A surface O atom (bonded to 2 H and Hf; donating an H bond to Cl, donating an H bond to O; 2.8 Å below the adsorbate-free surface's top heavy atom) beside intact adsorbed TiCl4 on OH-terminated amorphous HfO2 (6.7 OH nm⁻²) (adsorption density 0.84 nm⁻²) was studied in r²SCAN ΔSCF on r²SCAN+rVV10 geometries (remark: its lab check passed, but had no case like this; one small patch, and a learned potential made the glass; a bond of the surface opens), where its core-level O 1s binding energy (from the vacuum level of the adsorbate-free surface, calibrated to one measured line) equals 537.49 eV, its core-level O 1s binding-energy shift (relative to the substrate's own line) equals 3.14 eV, its initial-state part of the O 1s shift (relative to the substrate's own line) equals 1.71 eV and its final-state (screening) part of the O 1s shift (relative to the substrate's own line) equals 1.43 eV. Within r²SCAN ΔSCF on r²SCAN+rVV10 geometries, an O atom (in C3H7Cl3MoO; bonded to C and Mo) of the adsorbed product of the step O-MoCl4* + iPrOH → O-MoCl3(OiPr)* + HCl (earlier: MoCl5 binds at O-H and loses Cl as HCl) on α-cristobalite SiO2(101) surface with 4.9 single silanol groups per nm² (adsorption density 0.61 nm⁻²) (remark: its lab check passed, but had no case like this; the product may have lower forms) is found to have a core-level O 1s binding energy (from the vacuum level of the adsorbate-free surface, calibrated to one measured line) of 537.82 eV, a core-level O 1s binding-energy shift (relative to the substrate's own line) of -0.15 eV, an initial-state part of the O 1s shift (relative to the substrate's own line) of 1.43 eV and a final-state (screening) part of the O 1s shift (relative to the substrate's own line) of -1.58 eV. A surface O atom (bonded to Al, and to W of the adsorbate; level with the adsorbate-free surface's top heavy atom) beside intact adsorbed WF6 on am-Al2O3 with a surface F concentration of 7.2 at./nm² (adsorption density 0.90 nm⁻²) was studied in PBEsol ΔSCF on r²SCAN+rVV10 geometries (remark: its lab check passed, but had no case like this; one small patch, and a learned potential made the glass; the surface is metastable, as it has a lower form; a bond of the surface opens; less sure, as electrons probably drifted into a level that the hole pulls down), where its core-level O 1s binding energy (from the vacuum level of the adsorbate-free surface, calibrated to one measured line) equals 538.93 eV and its core-level O 1s binding-energy shift (relative to the substrate's own line) equals 1.19 eV.